{"formula": "Sr2PtPd3Si4", "sg": "C222", "xc": "PBEsol", "electronic density of states near the Fermi level (within about 0.4 eV) [states/eV per atom]": 0.471}